At the r2SCAN level, an In atom (bonded to 5 O; 3.40 Å from the defect) at interstitial H (charge -1; as H on metal; nearest metals Zn at 1.6 Å, Zn at 2.0 Å, Zn at 2.6 Å, Ga at 3.1 Å and Ga at 3.2 Å) in underdense amorphous InGaZnO4 of density 5.53 g/cm³ (remark: not checked against measurements; a learned potential made the glass; usually not the lowest form at this charge; without the cell's charged background, about 0.2 eV higher per unit of positive charge; with the core hole its sign may differ) shows an initial-state In 1s binding-energy shift (relative to its element's mean in the defect-free film) of -0.21 eV and an initial-state In 1s binding-energy shift (relative to the same atom without the defect) of -0.26 eV.